DFT results

crystal, space group, functional, total (electronic + ionic) dielectric constant, experiment
triclinic PtSi3As2, "P1, No. 1", r²SCAN, 21, -
zinc-blende CdTe, F-43m, r2SCAN and r2SCAN+rVV10, 10, static permittivity 10.6 (300 K)
monoclinic NiCr3(PO4)4, "Pm, No. 6", r2SCAN+U and HSE06, 8, -
trigonal CaMg2(PO4)2, "P-3, No. 147", r²SCAN, 7, -